Simulation summary

ordered Sn0.5Ge0.5Se0.25Te0.75 [Cm, monoclinic] (+3% [010]/[001] shear strain) was studied in PET-OMAD-S (machine-learned potential), where its E_strained − E_unstrained equals 2.074 meV/atom and its shear stress equals 0.732 GPa.
Co5PtCu [I4mm, tetragonal] (+1.5% [110]/[001] shear strain) was studied in EAM (force field), where its E_strained − E_unstrained equals 0.790 meV/atom and its shear stress equals 1.440 GPa.
Within PET-MAD-S 1.6 (machine-learned potential), LiCN [Pnma, orthorhombic] (+1.2% [001]/[010] shear strain) is found to have an E_strained − E_unstrained of 0.053 meV/atom and a shear stress of 0.017 GPa.
HfScIr2 [P42/mmc, tetragonal] (+2.4% [100] uniaxial strain) was studied in CHGNet 0.3.0 (machine-learned potential), where its E_strained − E_unstrained equals 0.362 meV/atom and its uniaxial stress (tension positive) equals 0.283 GPa.
delta-AuSn (-2% equibiaxial strain in (0001)) was studied in r²SCAN (remark: doubtful), where its E_strained − E_unstrained equals 9.533 meV/atom.
MoPd8 [I4/mmm] (+1.5% biaxial strain in the (001) plane) was studied in PBEsol, where its E_strained − E_unstrained equals 4.310 meV/atom and its mean in-plane normal stress in the tension-positive convention equals 3.035 GPa.
Within r²SCAN+D3(BJ), ordered GaTe0.5S0.5 [P-3m1, trigonal] (+1.6% [1-100] uniaxial strain) is found to have an E_strained − E_unstrained of 1.705 meV/atom and a uniaxial stress (tension positive) of 1.383 GPa.
Within EAM (force field), Fe [Fm-3m, cubic] (+3.6% [001]/[110] shear strain) is found to have an E_strained − E_unstrained of 3.501 meV/atom and a shear stress of 2.648 GPa.